{"compound": "SrPd₁₂", "space_group": "Immm", "method": "DFT (r2SCAN)", "a [Å]": 5.231, "unit cell dimension b [Å]": 9.098, "lattice constant c [Å]": 9.099}